Simulation summary

Compound; Symmetry; Case; Method; Density of states within about 0.4 eV of the Fermi level [states/eV per atom]
Ba4Ca5; I4/mmm; -; HSE06 hybrid DFT; 1.195
TaW5Mo3; P-1; Hf substituting for Ta, 1 in 4; HSE06 hybrid DFT; 0.339